Calculations on a surface Mo atom (bonded to 10 Mo, and to 2 C of the adsorbate; 0.1 Å above the adsorbate-free surface's top heavy atom) beside reacted tricarbonyl(2,3-dimethylbutadiene)ruthenium (split into C8H10O2Ru (on Mo) and CO (on Mo)) on bare Mo(110) (coverage 0.89 per nm²) with r2SCAN on r2SCAN+rVV10 geometries (remark: other products may be lower) yield a Mo Bader charge (ground state) of 0.55 e and a Q_Bader of Mo (final state, incl. core-hole charge) of 0.08 e.